With PBE0-D3(BJ)//ωB97X-D3(BJ), we obtain for the gas-phase dissociation B(O)Me → BMe + O (remark: not checked against measurements) a bond dissociation energy (BDE) at 0 K of 9.27 eV.

Calculations on the gas-phase dissociation InMe3(PH3) → InMe3 + PH3 with ωB97M-V//ωB97X-D3(BJ) (remark: not checked against measurements) yield a bond dissociation energy (BDE) at 0 K of 0.28 eV.